Simulation summary

[LAK on r2SCAN geometries] InGaZnO4 in a low-density amorphous state at 4.75 g/cm³, O vacancy holding one H (charge 0; as H on metal; the missing O was bonded to 2 In, 1 Ga and 1 Zn; nearest metals In at 1.9 Å, In at 2.5 Å, Zn at 2.6 Å, Ga at 2.9 Å and Zn at 3.4 Å) (remark: not checked against measurements; a learned potential made the glass; it may ionize in a larger cell; this form is never the stable one in HSE06): overall ESR hyperfine broadening from In, Ga and H nuclei (standard deviation σ) = 108.5 mT, second-moment width √M2 of the full In, Ga and H ESR hyperfine envelope omitting the nucleus with the largest share of M2 = 29.9 mT, spin PR (fraction of the ~170-atom supercell) = 0.036